DFT results

Ti4CoBi2 [I4/mcm]
functional: r2SCAN
shear modulus: 55 GPa
Young's modulus: 137 GPa

Rh2Cu3 [R-3m]
functional: r2SCAN
shear modulus: 88 GPa
Young's modulus: 231 GPa

alpha-titanium [P6<sub>3</sub>/mmc]
functional: r2SCAN
shear modulus: 54 GPa
Young's modulus: 139 GPa
experiment: shear modulus = 44 GPa (alpha, hcp, commercially pure), Young's modulus = 120 GPa (polycrystal, 99.4 wt.% purity)

alpha-niobium dioxide [I4<sub>1</sub>/a]
functional: r2SCAN
shear modulus: 91 GPa
Young's modulus: 242 GPa
experiment: shear modulus = 97.19 GPa (tetragonal, 296 K, Hill average from single-crystal constants, ultrasonic pulse)